Computed values

r²SCAN+rVV10 gives ScVO₄ (Cmcm, #63) an E_f of -3.2 eV/atom.
HSE06+D3 gives Pb₂Cu₂Ge₃O₉ (P3, #143) a computed lowest direct bandgap of 2.69 eV, a density of 7.21 g/cm³ and a decomposition energy ΔEd (compound minus competing phases) of 38 meV per atom.
r²SCAN predicts that a solid solution of 20 mol% GaAs in GaP, Be-doped at a level of 10^18.95 cm⁻³, after growth at 1000 °C with anion share 0.45 has a log10 of the hole concentration in cm⁻³ of 18.95, an acceptor energy level of 0.0354 eV and a supersaturation expressed as a chemical potential difference of -0.760 eV.
PBE gives type-B CoSi₂ on silicon doped at 2.5 × 10²⁰ cm⁻³ with boron occupying 1/3 of the sites in plane 2 a separation work of 2.65 J/m^2.
r2SCAN gives He at an interstitial site (Heᵢ) in YTaC₂ (R3̄m, #166) a He–host binding energy for a single guest atom of -3.15 eV, a V(host + one He atom) − V(host) of 4.8 Å³ and a M_tot(host cell + one He atom) − M_tot(host cell) of 0.00 μ_B.
PBEsol gives SiC: 4H-SiC with 2 C and 3 O added, in charge state −1, structure 71b8a5 an energy relative to the initial configuration of -5.12 eV.
r²SCAN+D4 gives ThTeF₂ (P4/nmm, #129) a net magnetization of 0.0 μB per atom.
PBE predicts that the (100) surface of AcSe (Fm3̄m, #225) has a specific surface energy of 0.5 J/m^2.
HSE06 gives Ba₂P₇I (P2₁/m, #11) a computed lowest direct bandgap of 2.55 eV.
PBE predicts that the Σ11(113) grain boundary in aluminum with segregated copper has a grain boundary energy per unit area of 0.261 J/m^2, a separation work of 1.67 J/m^2, an energy of segregation of the least tightly bound solute of 0.066 eV and a grain boundary excess volume per unit area of 0.513 angstrom.
r²SCAN, with faces that a learned potential relaxed and DFT didn't gives Li₂Hf₅(CN₂)₂N₆ (P3̄m1, #164) an E_f (5 nm NP, from slabs relaxed by MLIP, not DFT) of -1.227 eV/atom.
r2SCAN predicts that PtTh₂N₂ (P3̄m1, #164) has a net magnetization of 0.0 μB per atom.
PET-MAD, by classical dynamics predicts that Cs₂Cu₇Se₆ (R32, #155) (element: Cu, temperature: 600, vacancies: 0) (remark: an upper limit) has a log₁₀ Dtr of Cu in the defect-free crystal at 600 K (uMLIP-MD, value or upper bound) of -7.72 cm²/s.
r2SCAN gives the (001) surface of LiAlSnO₄ (Imma, #74) (another cut) a specific surface energy of 1.4 J/m^2.
HSE06 defect energies with PBEsol corrections gives Cu2O, doped with 10^17.5 cm⁻³ Na, grown at 450 °C with anion share 1 an acceptor energy level of 0.145 eV.
r2SCAN predicts that K₂BiF₅ (Cmcm, #63) has a density of 4.46 g/cm³, a decomposition energy ΔEd (compound minus competing phases) of 8 meV per atom and an energy of cohesion of 3.88 eV/atom.